Simulation summary

1. 4H-carborundum, Sc replacing Si, Wyckoff 2a site, 4-fold coordinated by C, mean neighbour distance 1.88 Å: r2SCAN meta-GGA distance from the Sc atom to its nearest neighbour, C (charge 0) 2.10 Å, displacement of the Sc atom from the lattice site (charge 0) 0.14 Å
2. C (carbon) [Fd-3m], substitutional Sc dopant: r2SCAN meta-GGA distance from the Sc atom to its nearest neighbour, C (charge +2) 1.81 Å, displacement of the Sc atom from the lattice site (charge +2) 0.50 Å, distance from the Sc atom to its nearest neighbour, C (charge +1) 1.82 Å, displacement of the Sc atom from the lattice site (charge +1) 0.44 Å, distance from the Sc atom to its nearest neighbour, C (charge 0) 1.84 Å, displacement of the Sc atom from the lattice site (charge 0) 0.39 Å